First-principles data

We ran PET-OMAD-S (machine-learned potential) on Sc₃Ni₂Cu in P3̄m1, no. 164 ((0001)-plane biaxial strain: -2.4%) and found that its strain energy Es is 11.62 meV atom⁻¹ and its average in-plane stress (tensile positive) is -5.076 GPa. We ran GAM on Zr₅TaGe₄ in P4/m, no. 83 ((001)-plane biaxial strain: +2%) and found that its strain energy Es is 10.94 meV atom⁻¹ and its average in-plane stress (tensile positive) is 4.629 GPa.